| compound | symmetry | system | method | result |
|---|---|---|---|---|
| GaAgGe2P4 (102) surface | I-42m | - | DFT (r2SCAN) | surface energy per unit area 0.69 J/m2 |
| Co4Fe3Si | Im-3m | - | DFT (r2SCAN) | magnetic moment per atom 1.95 Bohr magnetons per atom |
| Al4W | Cm | - | DFT (r2SCAN) | spectral bandwidth of optical hyperbolicity 0.00 eV; C* value in CIELAB colour space 1; L* 77; CIE a* 0.00; CIELAB b* -1; plasma energy (minimum over polarisation directions) 1.34 eV |
| Ti9GaMg2N12 | P-3m1 | - | DFT (r2SCAN) | formation energy -1.66 eV/atom |
| W2Na2O7 | Pnma | - | DD-r2SCANH with spin-orbit coupling | calculated band gap 4.33 eV |
| KFePtO4 | Pmc21 | - | r2SCAN+U | maximum local magnetic moment 3.97 μ_B; magnetization 0.00 T; energy of the lowest non-ferromagnetic order relative to the ferromagnetic state -11 meV per magnetic atom |
| CoNaAs | P4/nmm | - | DFT (r2SCAN) | cell volume per atom 17.4 A^3/atom |
| Zn2NF | Pna21 | - | DFT (r2SCAN) | cell volume per atom 16.2 A^3/atom |
| CuNi3O4 | Cmmm | - | r2SCAN+U | bulk modulus 195 GPa |
| In4Cd9Na | I4/mcm | - | DFT (r2SCAN) | magnetic moment per atom 0.00 Bohr magnetons per atom |
| WFeSn | F-43m | - | DFT (r2SCAN) | magnetic moment per atom 0.00 Bohr magnetons per atom |
| CaO2 | Immm | - | HSE06, on the structure from r2SCAN | optical dielectric constant ε∞ calculated with HSE06 2.91 |
| MoTaTi | C2/m | - | DFT (r2SCAN) | root-mean-square band velocity at EF 3.45 10⁵ m/s; a-axis plasma frequency 4.19 eV; unscreened plasma frequency along b 3.93 eV; plasma energy along the c direction 4.55 eV |
| PbSiAsO6 | P312 | - | r2SCAN+rVV10 | a-axis plasma frequency 2.58 eV; unscreened plasma frequency along b 2.58 eV; plasma energy along the c direction 3.70 eV; largest principal plasma frequency 3.70 eV |
| GaNiLi (0001) surface | P-3m1 | spin polarization neglected | DFT (r2SCAN) | work function 3.30 eV |
| In2ZnRbP3 | P42/mmc | - | hybrid DFT (HSE06) | calculated direct band gap 1.17 eV |
| kesterite Cu2ZnGeS4 | I-4 | - | AMSET without the carriers' screening of phonons (r2SCAN's bands fitted to HSE06's, with spin-orbit coupling) | μh (AMSET, 600 K) 21 cm²/(V s); AMSET power factor S²σ at optimal hole doping at 600 K 29.5 μW/(cm K²); Seebeck coefficient calculated with AMSET at 600 K and a hole concentration of 10¹⁹ cm⁻³ 485 uV/K; figure of merit zT at 600 K and optimal hole doping, using an assumed value of κl 0.96; AMSET hole mobility along the second-best axis at 600 K 20 cm²/(V s); hole POP scattering rate at 600 K (undoped crystal) 87.5 per ps |
| Cd2TeS | I-42d | - | DFT (r2SCAN) | formation energy -0.67 eV/atom |
| chalcopyrite CuBSe2 | - | - | r2SCAN+rVV10 | magnetic moment per atom 0.00 Bohr magnetons per atom |
| Ta5Al3 | P-4m2 | (113) surface | DFT (r2SCAN) | surface energy per unit area 2.40 J/m2 |
| MgSi10C10 | R3m | - | DFT (PBEsol) | shear modulus 170 GPa; Young's modulus 399 GPa |
| Al2Ag5Ni (103) surface | P4/mmm | spin polarization neglected | DFT (r2SCAN) | work function 4.42 eV |
| Nb3PoBr3Cl4 | P3m1 | - | DFT (r2SCAN) | ε∞ (r2SCAN) 6.04 |
| Y2HfO2N2 | Pbam | - | DFT (r2SCAN) | formation energy -2.76 eV/atom |